With r²SCAN, we obtain for Ca₂PtGa₂ (C2/m) a plasma energy of 3.20 eV, a √⟨v_F²⟩ of 4.15 ×10⁵ m/s, a product of electrical resistivity ρ and carrier mean free path λ of 22.3 ×10⁻¹⁶ Ω m², a smallest intraband plasma frequency of 1.95 eV, a maximum Drude plasma frequency of 3.92 eV and a ρλ product along the best axis of 15.3 ×10⁻¹⁶ Ω m². Calculations on K₂Cu₂HgBr₆ (C2/m) with r2SCAN+rVV10 yield a K-site V_zz of -0.66 ×10²¹ V/m², an EFG asymmetry parameter η at the K site of 0.32, a K quadrupolar coupling constant C_Q (absolute value) of 0.957 MHz, a position of the highest-frequency peak in the potassium NQR spectrum of 0.487 MHz, a Cu-site V_zz of 9.45 ×10²¹ V/m² and an EFG asymmetry parameter η at the Cu site of 0.07. With r²SCAN, we obtain for La₂YMg₆ (P6/mmm) an elastic constant C11 of 84.3 GPa, an elastic constant C12 of 18.2 GPa, an elastic constant C13 of 16.7 GPa, an elastic constant C33 of 58.9 GPa and an elastic constant C44 of 17.5 GPa. With r2SCAN+rVV10, we obtain for NaPbBr₂Cl (Cmcm) a V/N of 27.4 Å³ per atom. With r2SCAN+rVV10, we obtain for C₁₃H₁₄CdCl₂N₂ (P2/c) a bulk-to-shear modulus ratio of 2.38, a P-wave velocity V_P of 3.87 km s⁻¹, a shear-wave speed c_s of 2.01 km s⁻¹, a mean sound speed of 2.25 km s⁻¹, a θ_D of 310 K and a minimum lattice thermal conductivity of 0.94 W m-1 K-1. With r²SCAN, we obtain for VCr₃ (Immm) a V/N of 12.9 Å³ per atom. With r2SCAN+rVV10, we obtain for Cs₂RbH₃ (P-3m1) an E_hull of 8 meV/atom, an E_coh of 1.85 eV atom⁻¹ and a ρ_calc of 3.34 g/cm3. Calculations on Ca2Zn3Al4Sn (P-4m2) with r²SCAN yield an average Bader volume of Ca of 14.8 Å^3, an average Bader volume of Zn of 25.5 Å^3, an average Bader volume of Al of 16.2 Å^3 and an average Bader volume of Sn of 32.5 Å^3.